Simulation summary

Calculations on GaN6Sc2Y3 (space group C2/m, monoclinic) (lattice parameters set to Y3Sc2InN6 values) with HSE06 yield a calculated direct band gap of 1.571 eV.
With DD-RSH-CAM, we obtain for KPZn (space group P6_3/mmc, hexagonal) a calculated direct band gap of 1.845 eV.